* amorphous InGaZnO4 generated with a cooling rate of 3 K/ps, In atom (bonded to 5 O at 2.08 to 2.39 Å), pristine structure from quench run 3: DFT-r2SCAN (remark: such values missed their lab check, which had only other elements; a learned potential made the glass) nuclear quadrupole interaction constant C_Q(¹¹⁵In) 177 MHz, electric field gradient asymmetry parameter 0.81